{"formula": "Cs2CdPb", "sg": "No. 63", "xc": "TPSS", "calculated bandgap [eV]": 0.30}